Task: estimate the r2SCAN result for Ag3Mg2AsO6 in P3112.
Answer: calculated density 6.24 g/cm³, E<sub>compound</sub> − E<sub>competing</sub> phases -31 meV atom⁻¹ and E<sub>coh</sub> 4.21 eV/atom